We ran r²SCAN+U and HSE06 on triclinic VOF2 in P1 and found that its highest longitudinal piezoelectric constant e is 0.84 C/m², its maximum longitudinal piezoelectric strain constant is 6.9 pC/N, its maximum shear piezoelectric coefficient d is 9.9 pC/N, its magnitude of the hydrostatic piezoelectric coefficient dh is 8.3 pC/N, its longitudinal piezoelectric g constant maximised over direction is 83.3 mV m/N and its maximum thickness-mode electromechanical coupling coefficient k_t² is 5.4 %.
We ran r²SCAN+rVV10 on GeSiSe3 in P-31m (at 300 K) and found that its phonon frequency below which 50% of the heat is carried for a grain size of 100 nm is 43 cm-1 and its phonon frequency below which 90% of the heat is carried for a grain size of 100 nm is 96 cm-1.
When holes in the valence band of cubic NaBaIrH6 in F-43m is calculated with r²SCAN with spin–orbit coupling (remark: The holes are so heavy that they may hop rather than move in bands, which the calculation assumes), the thermoelectric power (TEP) at 600 K with doping of 1e+18 per cubic centimetre is 827 μV/K, the thermoelectric power (TEP) at 600 K with doping of 1e+19 per cubic centimetre is 628 μV/K, the thermoelectric power (TEP) at 600 K with doping of 1e+20 per cubic centimetre is 429 μV/K and the thermoelectric power (TEP) at 600 K with doping of 1e+21 per cubic centimetre is 227 μV/K.
We ran r²SCAN with spin–orbit coupling on monoclinic Pb6S5 in C2/m (remark: The undoped crystal's own electrons and holes change the coefficient by 10 μV/K or more up to 10²⁰ per cm³ at 300 K, up to 10²⁰ at 600 K and up to 10²¹ at 900 K, and the second set's often at heavier doping and lower temperature too. Those values, of which some even have their sign reversed, hang on the overlap, and on giving electrons and holes the same relaxation time. r2SCAN can close a real gap. HSE06 gives these bands no gap) and found that its 300 K undoped thermopower along the axis of third-highest σ is -84 μV/K, its 600 K undoped thermopower along the axis of third-highest σ is -119 μV/K and its 900 K undoped thermopower along the axis of third-highest σ is -120 μV/K.
When CB electrons in rhombohedral BaTiO3 in R3m is calculated with r²SCAN with spin–orbit coupling, the thermoelectric power (TEP) at 300 K with doping of 1e+18 per cubic centimetre is -662 μV/K, the thermoelectric power (TEP) at 300 K with doping of 1e+19 per cubic centimetre is -464 μV/K, the thermoelectric power (TEP) at 300 K with doping of 1e+20 per cubic centimetre is -272 μV/K and the thermoelectric power (TEP) at 300 K with doping of 1e+21 per cubic centimetre is -118 μV/K.
We ran r²SCAN+U and HSE06 on Cs2TlFeF6 in Fm-3m and found that its static εr is 12.1.
When holes in Be2Ge2AsP3 in C2 is calculated with r²SCAN with spin–orbit coupling (remark: The undoped crystal's own electrons and holes change the coefficient by 10 μV/K or more up to 10¹⁸ per cm³ at 900 K, and the second set's often at heavier doping and lower temperature too. Those values hang on the gap, and on giving electrons and holes the same relaxation time. r2SCAN usually makes a gap too narrow. HSE06 gives these bands a gap of 1.44 eV), the thermoelectric power (TEP) at 900 K with doping of 1e+18 per cubic centimetre is 623 μV/K, the thermoelectric power (TEP) at 900 K with doping of 1e+19 per cubic centimetre is 451 μV/K, the thermoelectric power (TEP) at 900 K with doping of 1e+20 per cubic centimetre is 263 μV/K and the thermoelectric power (TEP) at 900 K with doping of 1e+21 per cubic centimetre is 106 μV/K.
When orthorhombic Ir2S3 in Pbcn is calculated with r²SCAN, the Ir-projected ⟨ωph⟩ is 156 cm-1 and the S-projected ⟨ωph⟩ is 360 cm-1.